Calculated properties

HfSn2GeO8 [P2/m] / MACE-MPA-0+D3(BJ) (machine-learned potential) / Hill shear modulus: 96.71 GPa / Young's modulus (Voigt–Reuss–Hill average): 249.0 GPa / ν_VRH: 0.287 / longitudinal sound speed in the polycrystalline material: 6.671 km/s / polycrystalline shear wave velocity: 3.644 km/s / elastic Debye temperature θD: 532.7 K